First-principles data

Task: estimate the HSE06 on r2SCAN geometries result for a Ga atom (neighbours O at 1.83, 1.83, 1.85 and 1.88 Å; nearest metal Zn at 3.06 Å; 3.59 Å from the defect) at interstitial H (charge 0; as H on metal; nearest metals Zn at 1.7 Å, Zn at 1.8 Å, Ga at 3.1 Å, Zn at 3.4 Å and Ga at 3.6 Å) in a-InGaZnO4 at a low density of 5.53 g/cm³ (remark: a learned potential made the glass; the structure isn't a minimum in HSE06; this method's Ga and In couplings were 30 to 70% too small in two measured radicals; the isotropic part lacks core polarization; this form is never the stable one in HSE06).
Answer: isotropic ⁶⁹Ga hyperfine interaction A_iso -46.6 MHz, smallest-magnitude ⁶⁹Ga A-tensor principal value -45.2 MHz, intermediate-magnitude principal component of the gallium-69 hyperfine interaction -46.9 MHz and gallium-69 principal hyperfine parameter A of largest magnitude -47.8 MHz

Task: estimate the r2SCAN result for Ta3B2 in P4/mbm (remark: not checked against measurements).
Answer: ballistic conductance per unit area across the (001) plane 0.616 ×10¹⁵ S/m², ballistic conductance per unit area across the (100) plane 0.455 ×10¹⁵ S/m², ballistic conductance per unit area across the (110) plane 0.444 ×10¹⁵ S/m², ballistic conductance per unit area across the (101) plane 0.566 ×10¹⁵ S/m², ballistic conductance per unit area across the (111) plane 0.537 ×10¹⁵ S/m² and average Sharvin conductance per unit area over all plane orientations 0.496 ×10¹⁵ S/m²

Task: estimate the r2SCAN+rVV10 result for a freestanding HfO2 membrane with (001) faces and 8 cation layers, derived from the polar oIII polymorph (Pca2_1) (polar axis [001], no adsorbates, faces labeled by the initial (as-cut) polarization direction) (remark: not checked against measurements; the film left that phase as it relaxed, and what it became depends on the search).
Answer: excess normal force per unit width per face along the 5.01 Å cell edge (positive in tension) 0.08 N/m, surface excess stress per side of the slab, at right angles to the 5.01 Å cell axis (negative if compressive) 4.77 N/m and magnitude of the excess shear stress per face along the 5.01 Å cell edge 5.62 N/m

Task: estimate the rev-vdW-DF2//r2SCAN+rVV10 result for the reaction Ru(PhEt)(Et-chd) → Ru(PhEt)* + Et-chd (Ru(PhEt)(Et-chd) = (1-ethyl-1,4-cyclohexadiene)(ethylbenzene)ruthenium) on β-Si3N4(0001) with 6.0 × 10¹⁴ cm⁻² OH and 6.0 × 10¹⁴ cm⁻² NH (A = 1.50 nm² per cell) (remark: not checked against measurements; the slab has a lower form).
Answer: overall reaction energy, separated reactants to separated products 2.27 eV

Q: What does r2SCAN + T-matrix and Boltzmann transport give for Pt on Ga's site in wurtzite GaN in P63mc (neutral, 3 unpaired electrons, 1e20 defects/cm³) (remark: this method missed its lab check; leaves out scattering by the defect's spin or reorientation)?
A: The κ_lat perpendicular to c at 300 K is 93.1 W m-1 K-1 and the c-axis lattice thermal conductivity κL at 300 K is 93.9 W m-1 K-1.

Task: estimate the harmonic transition-state theory on RPBE//rev-vdW-DF2 result for the reaction MoO2I* → MoOI* + O* on Si-terminated Mo3Si(110).
Answer: log10 of the forward rate constant in s⁻¹ at 200 °C 3.1, log10 of the forward rate constant in s⁻¹ at 300 °C 4.8, log10 of the forward rate constant in s⁻¹ at 400 °C 6.0 and log10(k_rev/s⁻¹) at 300 °C, per site at unit coverages 7.2

Q: What does CCSD(T)//ωB97X-D3(BJ) give for gaseous LaBr2 (name: lanthanum dibromide) (remark: not checked against measurements; spin-contaminated)?
A: The vertical electron affinity EA_v is 1.40 eV.

Q: What does ωB97M-V//ωB97X-D3(BJ) give for the fragmentation of gaseous FeH(CO)4⁺ to Fe(CO)4⁺ and a neutral H atom (remark: not checked against measurements; far from the other functionals; a ground state's spin is unsure)?
A: The E_diss at 0 K is 1.85 eV.

Task: estimate the DD-PBE0 on HSE06 geometries result for a Ni_In center in bixbyite In2O3 (charge -1, spin 1, on the In site with 6 O at a mean 2.18 Å, about S6 symmetry, nucleus: In with 6 O at 2.15 to 2.23 Å, 3.3 Å from the atom with the most spin, mean of 6 alike) (remark: the isotropic part lacks core polarization).
Answer: indium-115 isotropic HFC constant -11.3 MHz and axial component of the ¹¹⁵In hyperfine tensor, (A∥ − a_iso)/2 -0.30 MHz

Q: What does RPBE//rev-vdW-DF2 give for Ti(CH3)Cl adsorbed on Al-terminated γ-TiAl(110) (remark: the same calculation in rev-vdW-DF2 missed its lab check; may include the slab's own magnetism)?
A: The formation energy relative to Ti(s), CH4(g), HCl(g) and H2(g) is -1.27 eV.

Q: What does LAK + Boltzmann transport give for Ta-capped fcc Cu(100) (thin cap, melt-quenched) (layer areal density 26 atoms/nm², average of 2 samples, 102 Å² in-plane cell) (remark: the same calculation in r2SCAN missed its lab check; a learned potential made the layer; so thin a layer can crystallize, which makes the result depend on the cell)?
A: The complement of the specularity parameter, 1 - p (0 for specular scattering) is 1.001 and the resistivity size-effect coefficient per surface, Δρ × t, thick-film limit is 11.42 μΩ cm nm.

Q: What does r2SCAN+rVV10 give for TiCl4(ads) on clean Pt(111) (intact molecule, surface coverage 0.94 nm^-2) (remark: the program warned about an electronic state)?
A: The E_def(surface) is 0.23 eV, the adsorbate distortion energy is 2.87 eV, the adsorbate-surface interaction energy E_int at the adsorbed geometry is -5.00 eV, the adsorption energy contribution from nonlocal vdW correlation is -0.76 eV, the ZPE change on adsorption is 0.01 eV and the ω_max of the adsorbate (harmonic) is 439 cm⁻¹.

Task: estimate the r2SCAN result for a free-standing wire, 1.29 nm across and running along [100], of AlNi in Pm-3m, cubic (32 atoms per unit cell, composition Al16Ni16).
Answer: average relaxation-induced bond strain with respect to the ideal as-cut geometry -1.0 % and largest center-to-center distance between atoms across the nanowire 11.6 Å

Task: estimate the r2SCAN result for Ca-substituted InGaZnO4 (R3m, 11.1% of the Zn sublattice, 1.4×10²¹ cm⁻³) (Ga and Zn occupying separate layers, ordered neutral dopants, lattice vectors from the r2SCAN-relaxed undoped crystal) (remark: not checked against measurements).
Answer: mean lattice strain Δa/a on cell relaxation 0.402 %, stress-free strain along c 0.639 %, eigenstrain perpendicular to the c axis 0.283 %, linear lattice dilation per unit dopant density 2.95 Å^3 and theoretical bandgap variation arising from impurity-induced lattice strain alone -0.053 eV

Q: What does r2SCAN+rVV10 give for a free-standing (100) film of 12 cation layers cut from polar orthorhombic (Pca21) Hf0.5Zr0.5O2 (polar axis c, Hf and Zr in alternate planes, bare) (remark: not checked against measurements)?
A: The film-center polar displacement along the bulk polar direction divided by the bulk polar displacement is 98 %, the size of the in-plane polar shift between the cation and anion sublattices in the middle of the film is 0.283 Å and the polar shift of the cation sublattice against the anion sublattice at the slab center, toward the positive face is 0.006 Å.

Q: What does DD-RSH-CAM give for Ca on In's site in zinc-blende InP in F-43m (remark: may be too deep; this method missed its lab check)?
A: The (0/−) CTL above the VBM is 0.23 eV and the (0/−) CTL below the CBM is 1.23 eV.

Q: What does ωB97M-V//ωB97X-D3(BJ) give for the gas-phase ion-pair formation e⁻ + P(vinyl)2 → P(vinyl)⁻ (rearranged) + C2H3⁺ + e⁻ (remark: not checked against measurements)?
A: The 0 K thermochemical threshold energy is 10.95 eV.

Task: estimate the PBEsol ΔSCF on r2SCAN+rVV10 geometries result for an Al atom (in C6H19AlN3; bonded to 3 N, and to O of the surface) of reacted Al(NMe2)3 (turned into C6H19AlN3 (with H from the slab, on O)) on low-cristobalite SiO2 (101) facet terminated by single silanols at 4.9/nm² (adsorption density 0.61 nm⁻²) (remark: its lab check passed, but had no case like this; its calibration, in a metal, may not carry over; other products may be lower).
Answer: Al 2p3/2 core-level binding energy (CLBE, from the surface's pre-adsorption vacuum level, aligned to one measured peak) 78.88 eV

Q: What does scalar-relativistic r2SCAN give for a pair of neutral Be and Ca atoms in vacuum (lowest electronic state found, classical scattering, repulsive part of the potential, Be projectile on a stationary Ca target, lab-frame energy) (remark: not checked against measurements)?
A: The nuclear stopping cross-section εn at an incident energy of 122 eV is 71.2 eV Å², the nuclear stopping cross-section εn at an incident energy of 367 eV is 102 eV Å², the nuclear stopping cross-section εn at an incident energy of 1225 eV is 130 eV Å² and the nuclear stopping cross-section εn at an incident energy of 3675 eV is 141 eV Å².

Q: What does optB88-vdW//rev-vdW-DF2 give for the reaction MoH2Cp2* + O* → MoH2(Cp)* + cyclo[CH(O)CHCHCHCH]* on Mo(321) (remark: this method puts whole depositions too far uphill)?
A: The ΔE_rxn (species adsorbed separately) is 0.38 eV.

Q: What does CCSD(T) with measured sublimation enthalpies and rev-vdW-DF2's formation energy of the solid give for the reaction Ti(CH3)2Cp2(g) + 17/2 [AlH(CH3)2]2(g) → Al3Ti(s) + 2 AlCp(g) + 12 Al(CH3)3(g) + 17/2 H2(g)?
A: The ΔrH(298 K) is 7.17 eV.

Task: estimate the r2SCAN result for an O atom (bonded to 3 In; 3.70 Å from the defect) at interstitial H (charge -1; as a hydroxyl; nearest metals Zn at 2.6 Å, In at 2.7 Å, In at 2.7 Å, Zn at 2.9 Å and In at 2.9 Å) in amorphous phase of In-Ga-Zn-O with 2:1:2 cation stoichiometry (remark: not checked against measurements; a learned potential made the glass; it may ionize in a larger cell; metals trap two of the electrons, and in HSE06 such forms are almost never as stable as charge +1; without the cell's charged background, about 0.2 eV higher per unit of positive charge; with the core hole its sign may differ).
Answer: initial-state O 1s core-level shift (CLS) from the mean O binding energy in the defect-free film -0.51 eV and initial-state oxygen 1s core-electron binding energy minus that of the same atom without the defect -0.13 eV

Task: estimate the r2SCAN result for an In atom (bonded to 5 O; 3.58 Å from the defect) at interstitial H (charge -1; as H on metal; nearest metals In at 2.0 Å, In at 2.0 Å, Zn at 2.4 Å, Zn at 2.8 Å and In at 3.6 Å) in amorphous phase of In-Ga-Zn-O with 5:1:3 cation stoichiometry (remark: not checked against measurements; a learned potential made the glass; usually not the lowest form at this charge; without the cell's charged background, about 0.2 eV higher per unit of positive charge; with the core hole its sign may differ).
Answer: initial-state In 1s core-level shift (CLS) from the mean In binding energy in the defect-free film 0.12 eV and initial-state indium 1s core-electron binding energy minus that of the same atom without the defect 0.02 eV

Task: estimate the PBEsol result for o-HfO2 (Pca21) with 6.25 cation % Y filled layer by layer into adjacent cation planes stacked along [001] and compensating vacancies at 1.56% of the O positions (variable-cell relaxation to zero stress, Hf30Y2O63 supercell) (remark: not checked against measurements).
Answer: bulk modulus K (VRH) 214 GPa and GH 105 GPa

Q: What does scalar-relativistic CCSD(T) give for a pair of neutral Cs and Lu atoms in vacuum (spin treatment: unrestricted, state: lowest found) (remark: unlike r2SCAN's)?
A: The number of excess majority-spin electrons at a distance of 1.4 Å is 2, the number of excess majority-spin electrons at a distance of 1.5 Å is 2 and the number of excess majority-spin electrons at a distance of 1.6 Å is 2.

Q: What does transition-state theory on r2SCAN+rVV10 give for one H2O molecule in Si52N56H16 model of Si-rich a-SiN:H with 13% hydrogen content (remark: not checked against measurements; the glass is a bond-switching model; for the intact gas, which may also react with the glass; may be too low, as a cell with no path isn't counted; uncertain by an order of magnitude or more; a real film may be far more permeable)?
A: The log10 of the permeability in mol/(m s Pa) (dilute gas, 200 °C, median from one cell) is -61.6 and the log10 of the permeability in mol/(m s Pa) (dilute gas, 400 °C, median from one cell) is -48.2.

Task: estimate the HSE06-D3(BJ)//r2SCAN+rVV10 result for the reaction O-H* + Ru(EtCp)(dmpd) → O-Ru(EtCp)* + Hdmpd (Ru(EtCp)(dmpd) = (2,4-dimethylpentadienyl)(ethylcyclopentadienyl)ruthenium) on OH-terminated amorphous Ta2O5 (4.7 OH nm⁻²) (A = 1.27 nm² per cell) (remark: r2SCAN+rVV10 missed its lab check on barriers; a lower path may exist; one patch of a glass that a learned potential made; the saddle may be that of another motion; the slab has a lower form).
Answer: transition-state energy relative to the adsorbed state 0.79 eV and apparent barrier (transition state vs. separated reactants) -0.89 eV

Task: estimate the r2SCAN result for a Zn atom (bonded to 3 O and 1 H; to 4 O without the defect; 1.71 Å from the defect) at an O vacancy holding one H (charge +1; as H on metal; the missing O was bonded to 2 Ga and 2 Zn; nearest metals Zn at 1.8 Å, Zn at 2.0 Å, Ga at 2.5 Å, Zn at 3.0 Å and Ga at 3.0 Å) in amorphous Ga-Zn oxide (Ga:Zn = 1:1) (remark: not checked against measurements; a learned potential made the glass; without the cell's charged background, about 0.2 eV higher per unit of positive charge; with the core hole its sign may differ).
Answer: initial-state Zn 1s core-level shift (CLS) from the mean Zn binding energy in the defect-free film -0.08 eV and initial-state zinc 1s core-electron binding energy minus that of the same atom without the defect 0.46 eV

Task: estimate the r2SCAN result for an O atom (bonded to 3 Ga; 3.75 Å from the defect) at an O vacancy holding two H (charge 0; as two H on metals; the missing O was bonded to 2 Ga and 1 Zn; nearest metals Ga at 1.7 Å, Zn at 2.0 Å, Ga at 2.0 Å, Ga at 3.1 Å and In at 3.4 Å) in amorphous phase of In-Ga-Zn-O with 1:3:2 cation stoichiometry (remark: such values missed their lab check; a learned potential made the glass).
Answer: oxygen-17 quadrupolar coupling C_Q 6.49 MHz and ηQ 0.54

Task: estimate the r2SCAN-D4//PBE0-D3(BJ) result for the gas-phase reaction MoCl3(NMe2)2 → MoCl3(NMe2) + NMe2 (remark: not checked against measurements).
Answer: BDE_298 191.5 kJ mol⁻¹

Q: What does B2GP-PLYP-D3(BJ)//ωB97X-D3(BJ) give for the splitting of a free ClOF molecule into neutral ClF and O fragments (remark: not checked against measurements)?
A: The dissociation energy at 0 K is 1.61 eV.

Q: What does PBEsol give for the coincidence interface of RuAl(110) with Si-terminated 3C-SiC(111) (matched at 13:20 surface cells, rotated by 16.1°, SiC strained by 0.8% and -1.3%) (remark: the same calculation in r2SCAN missed its lab check; an idealized interface; its electronic or magnetic state is unsure)?
A: The adhesion energy is 4.19 J m-2.